Calculated properties

With r2SCAN + spin-orbit coupling, we obtain for O4 Rh1 Sb1 (space group Pnc2) a r2SCAN gap with SOC of 1.00 eV. Calculations on In1 Mg2 O6 V1 (space group R3) with r2SCAN + spin-orbit coupling yield a r2SCAN gap with SOC of 2.18 eV. With r2SCAN + spin-orbit coupling, we obtain for C₁₅H₁₃N₃O₂S (space group P1̄) a r2SCAN gap with SOC of 1.72 eV. With r2SCAN + spin-orbit coupling, we obtain for 6R-PbI2 (space group R-3m) a r2SCAN gap with SOC of 1.77 eV. When PbI2 (hexagonal, P-3m1) is measured, the band gap is 2.32 eV (298 K). With r2SCAN + spin-orbit coupling, we obtain for H6 K2 Li1 Rh1 (space group P3̄m1) a r2SCAN gap with SOC of 3.40 eV. With r2SCAN + spin-orbit coupling, we obtain for Ag1 Cl6 K1 Th1 (space group P3̄1c) a r2SCAN gap with SOC of 3.82 eV. Calculations on K2SeS5 (space group P1) with r2SCAN + spin-orbit coupling yield a r2SCAN gap with SOC of 1.44 eV. With r2SCAN + spin-orbit coupling, we obtain for C₁₁H₁₄N₄ (space group P1̄) a r2SCAN gap with SOC of 3.57 eV. With r2SCAN + spin-orbit coupling, we obtain for Ag2 Cd2 Cl7 Rb1 (space group I4/mmm) a r2SCAN gap with SOC of 1.33 eV. Calculations on As2 Ba5 O2 (space group Fmmm) with r2SCAN + spin-orbit coupling yield a r2SCAN gap with SOC of 0.97 eV. With r2SCAN + spin-orbit coupling, we obtain for Ca5 Cd1 Se6 (space group C2/m) a r2SCAN gap with SOC of 2.46 eV. With r2SCAN + spin-orbit coupling, we obtain for LiSi2BO6 (space group Ibam) a r2SCAN gap with SOC of 6.00 eV.